Computed values

At the DD-RSH-CAM level, Cl_{Sb} in tetragonal ordered AlSb0.5As0.5 (space group P-4m2) (an ordered alloy) (remark: a further charge may be stable) shows a highest thermodynamically stable charge state of 2 e and a lowest stable defect charge state of 0.00 e.
According to LAK on r²SCAN geometries, an O atom (bonded to 2 In and 2 Zn; 2.96 Å from the defect) at an O vacancy with one H 2.2 Å away (charge -1; as H on metal; the missing O was bonded to 4 Zn; the metals nearest to the vacant site are Zn at 1.6 Å, Zn at 1.6 Å, Zn at 1.9 Å, Zn at 2.3 Å and Zn at 3.4 Å) in amorphous InZnO_x (In/Zn = 1/5) (remark: such values missed their lab check; a learned potential made the glass; it may ionize in a larger cell; metals trap two of the electrons, and in HSE06 such forms are almost never as stable as charge +1) has a C_Q (e²qQ/h) of ¹⁷O of 2.77 MHz.
According to r²SCAN ΔSCF on r²SCAN+rVV10 geometries, an N atom (bonded to 2 C and Zr, and to Hf of the surface; one of 2 alike) of intact adsorbed Zr(NMe2)4 on fluorinated monoclinic HfO2(-111) surface (18.3 F/nm²) (coverage 0.76 per nm²) (remark: not checked against measurements; the surface is metastable, as it has a lower form; a bond of the surface opens) has a N 1s CLS (reference: N coordinated to 2 C and 1 Zr in a free Zr(NMe2)4 molecule) of 2.02 eV, an initial-state contribution to the N 1s core-level shift relative to N bonded to 2 C and Zr in gas-phase Zr(NMe2)4 of 3.11 eV and a ΔEFS(N 1s) relative to N bonded to 2 C and Zr in gaseous Zr(NMe2)4 of -1.09 eV.
At the LC-ωPBE-D3(BJ)/SMD//B3LYP-D4 level, the aqueous cleavage of the Si-H bond of SiH3-H by F⁻ with NH4⁺ (3 further explicit waters, etchant at 1 mol/L, its parts already together, associative path) (remark: this method missed its lab check) shows a complexation free energy at 25 °C (reactant complex minus separated reactants) of 24.9 kJ mol⁻¹, a Gibbs free energy change at 25 °C from the separated reactants to transition state 1 (Si-F bond-forming step) of 63.6 kJ mol⁻¹, a free energy of the adduct intermediate relative to the isolated reactants at 25 °C of 55.4 kJ mol⁻¹, a ΔG‡ of TS2 (Si–H scission with H transfer, 25 °C) measured from the separated reactants of 92.1 kJ mol⁻¹ and a free energy of the product complex with respect to the isolated reactants at 25 °C of -22.4 kJ mol⁻¹.
According to r²SCAN+rVV10, a single Nb adatom on monolayer WSe2 has a shortest distance to an Se atom at the transition state of the lowest-barrier hop of 2.61 angstrom, a perpendicular height at the transition state for the most favourable hop, referenced to the clean surface's highest atom of 2.13 angstrom, a Bader charge at the saddle point of the lowest-barrier hop of 0.46 e and an adatom spin moment magnitude (Hirshfeld) at the lowest-barrier hopping saddle point of 3.94 Bohr magnetons.
At the LAK on r²SCAN geometries level, a Zn atom (bonded to 4 O; 3.69 Å from the defect) at an O vacancy holding two H (charge 0; as two H on metals; the missing O was bonded to 2 Ga and 1 Zn; nearest metals Ga at 1.8 Å, Zn at 2.0 Å, Ga at 2.8 Å, Zn at 3.2 Å and Zn at 3.3 Å) in amorphous GaZnO_x (Ga/Zn = 1/5) (remark: such values missed their lab check; a learned potential made the glass; includes a lasting rearrangement of the glass) shows a C_Q(⁶⁷Zn) of 26.2 MHz.
According to r²SCAN+rVV10, a short-circuited Ru(0001)/Hf0.5Zr0.5O2(111)/Ru(0001) capacitor with a polar Pca2_1 film (6 cation planes thick, ordered alloy, hcp Ru strained to fit the film, abrupt single-domain model, polarization counted from cubic fluorite, with Zr in place of all the outermost cations at its top interface, polarized away from the top interface) (remark: not checked against measurements) has an out-of-plane polarization change ΔPz from cubic fluorite to the film-center structure at zero field of 34.8 μC cm⁻², a D (mid-film) of 35.5 μC cm⁻², an out-of-plane strain at the film center relative to bulk with the same in-plane lattice parameters of 0.0 % and a bulk value of the average out-of-plane cation–anion polar shift of 0.17 angstrom.
According to r²SCAN on HSE06 geometries, the (In_{Si}–Au_{Si}) defect complex in diamond cubic Si (charge -1, spin 1/2, about Cs symmetry, nucleus: Si with 4 Si at 2.35 to 2.37 Å, 2.36 Å from the atom with the most spin, mean of 2 alike) has a Voronoi spin population of the atom of 0.033 electrons.
At the r2SCAN level, interstitial H near the HfO2/Ga-terminated GaAs(001) interface (2.5 Å into the GaAs from interface 2, the lower cation-terminated (001) face of GaAs against HfO2, bonded to 1 As at charge +1, bonded to 1 Ga at charge -1) (remark: one site in one model; its depth differs with its charge; the same calculation in HSE06 missed its lab check) shows a thermodynamic charge transition level ε(+1/-1) referenced to the GaAs valence band maximum of 0.73 eV.
At the r²SCAN-D4//ωB97X-D3(BJ) level, the association complex formed by Ta(CH3)3Cl2 and Zn(C2H5)2 in the gas phase before they exchange ligands to yield Ta(C2H5)(CH3)3Cl and Zn(C2H5)Cl (singlet) (remark: not checked against measurements) shows a relative enthalpy ΔH at 298 K (isolated reactants taken as zero) of -11.9 kJ mol⁻¹.
According to r²SCAN+rVV10//rev-vdW-DF2, the reaction Ti(CH3CH(CH3)O)2* → Ti(CH3CH(CH2)O)(CH3CH(CH3)O)* + H* on Si/Ti-terminated Ti5Si3(0001) (remark: this method puts whole depositions too far uphill; run without spin, with rev-vdW-DF2's change with spin added; the program warned about an electronic state) has an energy change of the surface reaction, each species adsorbed on its own of -1.72 eV.
At the PBE0-D3(BJ)/SMD//B3LYP-D4 level, H3PO4-assisted hydrolysis of the Si-O bond in the Si(C2H5)(CH3)2-OSiH3 cluster model of a silylated oxide or low-k film, in aqueous solution (3 further explicit waters, etchant at 1 mol/L, direct path with no adduct) (remark: this method missed its lab check) shows a Δ‡G at 25 °C (greatest increase from the reactants or any preceding local minimum) of 102.2 kJ mol⁻¹ and a log10(k_Eyring/s⁻¹) per bond at 25 °C with 1 mol/L etchant of -5.1.
At the r²SCAN with semicore states level, an In atom (bonded to 6 O at 2.08 to 2.28 Å) in amorphous phase of In-Ga-Zn-O with 2:1:1 cation stoichiometry (defect-free, quenched sample 8) (remark: such values missed their lab check, which had only other elements; a learned potential made the glass) shows a C_Q(¹¹⁵In) of 107 MHz.
According to rev-vdW-DF2, SiH2I2 adsorbed on a silicon-terminated TaSi2(10-12) slab precovered with 15.7 fluorine atoms per nm² (1.53 nm² cell) (remark: the surface itself rearranges; it may split as it lands; the layer has a lower arrangement that the search missed; the search may have missed a lower arrangement of the layer; may include a further rebuilding of the surface) has a q_Bader(ads) of 0.22 e, a ΔΦ (after minus before adsorption) of -0.68 eV and a highest adsorbate normal-mode frequency (harmonic approximation) of 2227 cm-1.
At the r²SCAN with a full core hole level, an O atom (neighbours Zn at 2.04 Å (which has 4 O), Ga at 2.06 Å (5 O), In at 2.08 Å (6 O), Zn at 2.13 Å (5 O)) in amorphous phase of In-Ga-Zn-O with 2:1:3 cation stoichiometry (defect-free, quenched sample 6, 1 eV broadening, energy scale calibrated to ZnO's measured peak) (remark: such values missed their lab check; a learned potential made the glass) shows an O K-edge XANES onset energy at σ = 0.25 Mb of 531.71 eV, a spectral centroid Ec of the oxygen K-edge absorption in the range 528 to 548 eV of 538.25 eV, a photon energy of the 1st of 2 absorption maxima at the oxygen K edge of 536.0 eV and a photon energy of O K-edge absorption peak 2 of 2 of 539.5 eV.
At the r²SCAN+rVV10 level, the band of the Si-N stretch of NH2 bonded to Si (mixed with the motion of the slab's own bonds; 7 modes per cell) at the reacting site before the step N-H* + HfCl4 → N-HfCl3* + HCl on alpha-cristobalite SiO2 (101) surface carrying 4.9 × 10¹⁴ NH2/cm² (1.6 nm² cell) (remark: such values missed their lab check in r2SCAN+rVV10; one of several forms of this termination) shows a minimum harmonic wavenumber among the band's modes of 871 cm-1, a harmonic frequency ω of the band's highest-frequency mode of 906 cm-1, a harmonic infrared absorption frequency for surface-normal polarisation of 906 cm-1 and a harmonic frequency for in-plane polarization of 895 cm-1.